Crystal	Space group	System	Theory	Remark	Result
HfO2/SiO2 on Si(001)	-	Si dangling bond (backed by two Si and one O) (charge +1; 1.0 Å into the Si from the Si/SiO2 interface at the channel's lower face; nearest its centre are Si at 0.0 Å, O at 1.6 Å and Si at 2.3 Å) in a stack	PBEsol on HSE06 geometries	atoms' shifts narrowly missed their lab check; one small model of the interface	defect-induced ΔEB(Si 2p) (initial state, one atom 4.2 Å from the defect center, lower of 2 distinct values there) 0.26 eV; initial-state Si 2p BE shift due to the defect for the atom with the higher of 2 distinct values 4.2 Å from its center 0.34 eV; defect-induced O 1s BE shift in the initial-state approximation (one atom, 4.5 Å from the defect center) 0.25 eV
the Si adatom on Ca/Si-terminated CrB-type CaSi(001)	-	ideal cut	r2SCAN + transition-state theory with r2SCAN vibrations	this method missed its lab check on pure metals' adatoms; a lower path may exist; uses lower magnetic states in which it wasn't relaxed; this ideal face wouldn't be stable in equilibrium	log10 of the in-plane defect diffusivity perpendicular to [100] in cm²/s at 300 °C -16.5; log10(δD_s / cm³ s⁻¹) at 100 °C across [100], stoichiometric crystal -35.5; log10(δD_s / cm³ s⁻¹) at 300 °C across [100], stoichiometric crystal -26.0; log10(δD_s / cm³ s⁻¹) at 400 °C across [100], stoichiometric crystal -23.4
Si substituting for Co at the coincidence interface of B20 CoSi(001) with TiN(001)	-	one antisite atom per 0.77 nm², matched at 4:9 surface cells, rotated by 0°, TiN strained by -2.4% and -2.4%	r²SCAN	this method missed its lab check; an idealized interface, with no sites tried inside the TiN; the host has moments that may be an artifact; the interface was relaxed in a higher electronic state	ΔW_sep per antisite (Rice–Wang), antisite on the TiN fracture surface, negative if embrittling 0.58 eV; areal change in work of separation, antisite atom on the TiN fracture surface 0.12 J m-2
(10-16) twin grain boundary in WC-structure TaN	-	-	r²SCAN	not checked against measurements	Griffith work of fracture to the crystal's plain, relaxed surfaces 5.06 J m-2; W_sep (perfect crystal, cleaved on the boundary planes) 7.73 J m-2
W(110) with a terrace Cl density of 3.5 per nm²	-	etch step *WCl + *Cl → WCl2(g) (the W is an adatom, and takes Cl from the terrace), simulation cell with a 1.13 nm² cross-section parallel to the surface	transition-state theory on r2SCAN+rVV10	not checked against measurements; the products lie above the transition state	log10 of the rate coefficient for barrier crossing in s⁻¹ at 25 °C 0.2; log10 of the rate coefficient for barrier crossing in s⁻¹ at 250 °C 5.6; log10 of the rate coefficient for barrier crossing in s⁻¹ at 600 °C 8.4
V_O near the Si4O5N2/Si(001) interface	-	a-Si4O5N2 side, 2.7 Å from interface 2, site with 2 Si nearest neighbors	TASK	one site in one model; a lower state of another sort isn't counted; the same calculation in HSE06 missed its lab check	defect effective U parameter centered on charge state +1 -0.23 eV
reaction Ir(cyclo[C(CHCH3)CHCHCHCH])* → Ir* + cyclo[C(CHCH3)CHCHCHCH]* on Ir(111) precovered with 5.8 O per nm²	-	1.03 nm² of surface per periodic cell	RPBE//rev-vdW-DF2	the path may rise further; only an estimate, as no saddle converged	barrier height from the adsorbed reactant to the transition state 2.30 eV; ETS − E(separately adsorbed products) 1.88 eV
amorphous InGaZnO4 of low density (5.53 g/cm³)	-	O atom (neighbours In at 2.07 Å (which has 6 O), In at 2.10 Å (5 O), In at 2.12 Å (5 O); 2.43 Å from the defect) at an O vacancy (charge +2; the missing O was bonded to 2 In, 1 Ga and 1 Zn; nearest metals Zn at 2.2 Å, In at 2.5 Å, In at 2.6 Å, Ga at 3.0 Å and Ga at 3.3 Å), 1 eV broadening, energy scale calibrated to ZnO's measured peak	r2SCAN with a full core hole	such values missed their lab check; a learned potential made the glass; includes a lasting rearrangement of the glass	E_onset (O K-edge, σ = 0.25 Mb) 530.86 eV; centroid energy of the O K-edge absorption spectrum between 528 and 548 eV 538.23 eV; O K-edge XAS peak position (1st of 2 peaks) 532.6 eV; O K-edge absorption peak energy (2nd of 2 peaks) 538.6 eV
AuAl2	Fm-3m	antisite disorder, long-range order parameter 0.74, where 1 is ordered and 0 random	LDA on PBEsol geometries	-	N(EF) 0.31 states/(eV atom); energy per atom relative to the perfect crystal 0.143 eV atom⁻¹
a-SiO2 with a surface OH coverage of 4.1 per nm²	-	reaction O-H* + HfCpCl3 → O-HfCl3* + CpH (HfCpCl3 = trichloro(cyclopentadienyl)hafnium) at a full inhibitor layer of acetic acid (bound by AcOH + OH* → C2H3O2* + H2O; 3.4 per nm²), less one molecule per cell,, cell footprint 1.45 nm², gas pressure set to 10 Pa	transition-state theory on r2SCAN+rVV10	not checked against measurements; one patch of a glass that a learned potential made; the slab has a lower form; with estimated vibrations	log10 of the forward prefactor in s⁻¹ at 250 °C, with the adsorbed state as the initial state 11.4; log10 of the first-order rate constant for reaction of the adsorbed species, in s⁻¹, at 250 °C -1.3
CH3C(C)NCCH(a) → CH3C(C)NC(a) + CH(a), CoSi(100), Co/Si termination	-	-	rev-vdW-DF2	not checked against measurements	ΔE_rxn (species adsorbed separately) 0.13 eV
pair of neutral W and Pb atoms in vacuum	-	lowest state found, E(AB) − E(A) − E(B)	scalar-relativistic CCSD(T)	not checked against measurements; lacks spin-orbit coupling, which matters here	interatomic potential at 1.2 Å 147.2 eV; interatomic potential at 1.3 Å 97.56 eV; interatomic potential at 1.4 Å 64.84 eV; interatomic potential at 1.5 Å 42.51 eV; interatomic potential at 1.6 Å 27.70 eV; interatomic potential at 1.8 Å 11.13 eV
Σ3 (112)[1-10] symmetric tilt grain boundary in L12 Al3Sc	-	-	r2SCAN + Landauer transport	this method missed its lab check on pure metals' clean boundaries; may not be converged	RA 1.78 fΩ m²; mean electron reflectivity 50.0 %; area-normalised Landauer conductance, G/A 0.2812 ×10¹⁵ S/m²
bare Co(0001) surface	-	ordered monolayer of the sulfonic acid C8H18O3S (R-SO3H → RSO3* + ½ H2, R = octyl)	rev-vdW-DF2	not checked against measurements; a small difference, which magnifies errors	reaction energy ΔEr per molecule inserted into the monolayer (from 3.17 to 3.81 molecules/nm², negative if downhill) -1.7 eV; reaction energy ΔEr per molecule inserted into the monolayer (from 3.81 to 4.76 molecules/nm², negative if downhill) -2.1 eV
Ru(Me-amd)2(CO)2 adsorbed on Ru(0001) precovered with 12.6 Si per nm²	-	1.59 nm² cell, Me-amd: N,N'-dimethylacetamidinate	RPBE//rev-vdW-DF2	the same calculation in rev-vdW-DF2 missed its lab check on clean surfaces; the surface itself rearranges; an adsorbed state may be short-lived; the layer has a lower arrangement that the search missed; the search may have missed a lower arrangement of the layer; it binds differently on the clean surface	change in adsorption energy relative to the clean surface (positive = weaker binding) 0.62 eV
amorphous In-Ga-Zn oxide (In:Ga:Zn = 4:1:1)	-	O atom (bonded to 2 In and 1 Ga; to 2 In, 1 Ga and 1 Zn without the defect; 2.67 Å from the defect) at an O vacancy holding two H (charge 0; as two H on metals; the missing O was bonded to 2 In, 1 Ga and 1 Zn; nearest metals Ga at 2.0 Å, In at 2.4 Å, Zn at 2.4 Å, In at 2.5 Å and In at 3.2 Å)	HSE06 on r2SCAN geometries	such values missed their lab check; a learned potential made the glass	¹⁷O quadrupolar coupling constant C_Q 5.83 MHz
corundum (Al2O3)	-	interstitial As (As_{i}), charge state +3, free-carrier scattering neglected, defect concentration 1 × 10²⁰ cm⁻³, T = 300 K, RTA	PBEsol (partly with r2SCAN force constants) + T-matrix and Boltzmann transport	the same calculation in r2SCAN missed its lab check on dopants that give free carriers; the defect's scattering is probably a little low	ν at 50% cumulative κL 3.5 THz; phonon mean-free-path threshold below which 50% of heat conduction occurs 67 nm
an O vacancy in a stack of amorphous Al2O3 between TaN(001) electrodes	-	5.2 Å from the electrode's outer plane at interface 1, in the amorphous Al2O3, at a site bonded to 3 Al, 8.0×10¹³ per cm²	HSE	one site in one model	charge state of the defect when the electrode sets the Fermi level 0.00 e; shortest Al···Al distance across the vacancy site 2.42 Å
SiCl2 adsorbed on the N-precovered (7.3 nm⁻²), Si-terminated (112) surface of tetragonal MoSi2	-	1.24 nm² of surface per periodic cell	rev-vdW-DF2	the surface itself rearranges; the layer has a lower arrangement that the search missed; may include a further rebuilding of the surface	nearest-neighbour distance from adsorbate Si to surface Si 2.39 Å; adsorbate Cl–Si bond length 2.08 Å
monoclinic ZrO2	-	-	r2SCAN+rVV10//rev-vdW-DF2	not checked against measurements	enthalpy of formation at 298 K from solid Zr and O2 gas at 1 bar (harmonic approximation) -3.800 eV atom⁻¹
S at the Σ5 (001) twist grain boundary in fcc Cu	-	substituting for Cu, 1.56 solute atoms per nm²	r2SCAN + Landauer transport	this method missed its lab check on pure metals' clean boundaries; the solute changed the boundary's structure; may not be converged	RA_doped − RA_clean 0.213 fΩ m²; RA 0.371 fΩ m²; mean electron reflectivity 29.1 %; area-normalised Landauer conductance, G/A 0.7846 ×10¹⁵ S/m²
otherwise clean Si (001)-2×1 surface with +3.0% in-plane lattice strain	-	reaction H* + H* → H2(g) (recombinative desorption) at the two atoms of one dimer (Si-H and Si-H), cell cross-section 2.51 nm² parallel to the surface	rev-vdW-DF2//r2SCAN+rVV10	r2SCAN+rVV10 missed its lab check on barriers	Ea 2.33 eV; energy barrier of the reverse surface reaction, from adsorbed products 0.49 eV
hawleyite (CdS)	-	interstitial N (N_{i})	r2SCAN with HSE06 band edges	a lower state may be missing	highest stable charge q 1 e; lowest stable charge state 0.00 e
aqueous cleavage of the Hf-O bond of Hf(OH)3-OZr(OH)3 (a cluster model of doped or mixed HfO2) by OH⁻	-	3 additional explicit water molecules, 1 M etchant, hydrolysis	ωB97M-V/SMD//B3LYP-D4	this method missed its lab check; includes the metal's uptake of water; the metal may hold too few waters; forms with a further bridge, which can be much lower, were left out	electronic energy of the entrance-channel complex relative to the separated-reactant asymptote -196.9 kJ/mol; TS electronic energy relative to free reactants (Hf-O bond breaking) -144.7 kJ/mol; ΔE_elec of the product complex vs. separated reactants -165.9 kJ/mol